r2SCAN+rVV10 run on R-3m Bi(0001) on F-43m ZnS(110), fit 2 (remark: this method failed a lab check: work of separation) finished: work of separation W_sep = 0.331 J/m²
r2SCAN+rVV10 run on RbCl (100) grown on RhF3 (10-14) finished: work of separation W_sep = 1.04 J/m², shortest interfacial contact distance = 2.37 angstrom, interfacial dipole shift = -3.24 eV
r2SCAN+rVV10 run on ThN (100) grown on SrO (100) finished: shortest interfacial contact distance = 2.55 angstrom, interfacial dipole shift = 2.19 eV
a dielectric-dependent hybrid + SOC run on β-Ga2O3/β-Al1.25In0.25Ga0.5O3 heterojunction grown on β-Ga2O3(001) (remark: this method failed a lab check: barrier for holes) finished: hole barrier from β-Ga2O3 into β-Al1.25In0.25Ga0.5O3 = 0.231 eV
r2SCAN+rVV10 run on Hf6IrSb2 (space group P-62m), partner: Mg(0001) finished: interfacial adhesion work W_adh with Mg(0001) at the r²SCAN+rVV10 level = 2.27 J/m², ratio of work of adhesion to work of cohesion for the interface with Mg(0001) (DFT, r2SCAN+rVV10) = 1.60
r2SCAN+rVV10 with HSE06 band edges run on Fm-3m Pt(110) on F-43m BeTe(110) (remark: this method failed a lab check: a barrier's change between two metals on one substrate) finished: φ_Bn = 1.85 eV, φ_Bp = 0.536 eV
r²SCAN run on PbGe7O16 (space group Cmmm) finished: formation enthalpy = -1.7 eV per atom
r2SCAN+rVV10 with HSE06 band edges run on hexagonal MoS2 (0001)/La2Si2O7 (011) finished: hole barrier from MoS2 into La2Si2O7 = 0.216 eV, electron barrier from La2Si2O7 into MoS2 = -5.29 eV
r2SCAN+rVV10 with HSE06 band edges run on tetragonal BaTiO3 (110)/ZnSe (110) finished: hole barrier from BaTiO3 into ZnSe = -2.60 eV, electron barrier from ZnSe into BaTiO3 = -1.65 eV
HSE06 + SOC run on Ga0.625In0.375As/In0.125Al0.3125Ga0.5625As heterojunction grown on In0.25Ga0.75As(001) finished: electron barrier from Ga0.625In0.375As into In0.125Al0.3125Ga0.5625As = 0.463 eV, hole barrier from Ga0.625In0.375As into In0.125Al0.3125Ga0.5625As = 0.184 eV, computed energy gap of Ga0.625In0.375As = 0.770 eV, computed energy gap of In0.125Al0.3125Ga0.5625As = 1.42 eV
r2SCAN+rVV10 run on LiBr (100) grown on In2S3 (001) finished: work of separation W_sep = 0.544 J/m², shortest interfacial contact distance = 2.54 angstrom, interfacial dipole shift = -0.123 eV
r2SCAN+rVV10 run on LiNbO2 (0001) grown on ZrS3 (001) finished: work of separation W_sep = 0.815 J/m², shortest interfacial contact distance = 2.45 angstrom, interfacial dipole shift = -3.25 eV
r2SCAN+rVV10 run on FePd (100) grown on cubic ZnS (110) finished: shortest interfacial contact distance = 2.29 angstrom, interfacial dipole shift = -0.683 eV
r2SCAN+rVV10 with HSE06 band edges run on NaCl (100)/Sr2Nb2O7 (010) finished: hole barrier from NaCl into Sr2Nb2O7 = 0.293 eV, electron barrier from Sr2Nb2O7 into NaCl = 2.93 eV
r2SCAN+rVV10 run on Fe (100) grown on perovskite CaSnO3 (010) finished: shortest interfacial contact distance = 1.83 angstrom, interfacial dipole shift = -0.593 eV
r2SCAN+rVV10 run on W (110)/Ta2O5 (111) (B-type pentoxide structure) (remark: this method failed a lab check: a work of adhesion's change between two substrates) finished: work of separation W_sep = 1.81 J/m², work of adhesion (lesser of the work of separation and twice the metal surface energy) = 1.81 J/m², contact angle = 122 degrees
HSE06 + SOC run on Ge/Ge0.8125Si0.1875 heterojunction grown on Ge0.8125Si0.1875(110) finished: electron barrier from Ge into Ge0.8125Si0.1875 = 0.0821 eV, hole barrier from Ge into Ge0.8125Si0.1875 = 0.196 eV, computed energy gap of Ge = 0.662 eV, computed energy gap of Ge0.8125Si0.1875 = 0.940 eV
r2SCAN+rVV10 run on Re (0001)/MgCO3 (10−14) (calcite structure) finished: interface spacing = 2.32 angstrom
r2SCAN+rVV10 run on P42/mnm GeO2(101) on Cmcm InPO4(010) finished: work of separation W_sep = 0.868 J/m², shortest interfacial contact distance = 1.63 angstrom, interfacial dipole shift = -1.66 eV
r2SCAN+rVV10 with HSE06 band edges run on AlSb (110)/RbTmO2 (10-14) (remark: 4f levels left out) finished: hole barrier from AlSb into RbTmO2 = 2.17 eV, electron barrier from RbTmO2 into AlSb = -1.40 eV
r2SCAN+rVV10 with HSE06 band edges run on Nb2B3 (010)/ZnF2 (110) interface (remark: this method failed a lab check: a barrier's change between two metals on one substrate) finished: φ_Bn = 0.885 eV, φ_Bp = 5.27 eV
r2SCAN+rVV10 run on Zr (0001)/BaO-terminated BaZrO3 (001) (cubic perovskite structure) (remark: this method failed a lab check: a work of adhesion's change between two substrates) finished: work of separation W_sep = 1.42 J/m², work of adhesion (lesser of the work of separation and twice the metal surface energy) = 1.42 J/m², contact angle = 106 degrees
r2SCAN+rVV10 run on BeAl2O4 (100) grown on BaSiO3 (001) finished: work of separation W_sep = 2.57 J/m², shortest interfacial contact distance = 1.76 angstrom, interfacial dipole shift = 1.77 eV
r2SCAN+rVV10 run on BaO (100) grown on La2Sn2O7 (100) finished: shortest interfacial contact distance = 2.00 angstrom